| formula | space group | functional | result |
|---|---|---|---|
| Na$_{2}$ScInSi$_{4}$O$_{12}$ | C2, #5 | r2SCAN shifted to the HSE06 gap | refractive index in the long-wavelength limit 1.67; optical permittivity ε$_{opt}$ 2.78; 589 nm refractive index 1.68; zero-frequency electronic birefringence Δn(0) 0.015; birefringence Δn at 589 nm 0.016; reciprocal dispersive power 63 |
| CsNdZnTe3 | Cmcm | r2SCAN+rVV10 | Cs 5p electron count per atom (filled states) 6.0; occupied Cs 5p band centre relative to the VBM -8.43 eV; Nd 5d electron count per atom (filled states) 2.0; Zn 3d electron count per atom (filled states) 10; occupied Zn 3d band centre relative to the VBM -6.86 eV; Te 5s electron count per atom (filled states) 1.8 |
| Ag$_{8}$ZnAl$_{2}$ | C2/m, #12 | r2SCAN | elastic stiffness C11 163 GPa; elastic stiffness C12 95.8 GPa; elastic stiffness C13 63.4 GPa; elastic stiffness C22 131 GPa; elastic stiffness C23 92.7 GPa; elastic stiffness C33 168 GPa |
| C$_{8}$H$_{18}$BrLiN$_{2}$O$_{4}$ | Fdd2, #43 | r2SCAN+rVV10 | atomic volume 9 Å³/atom |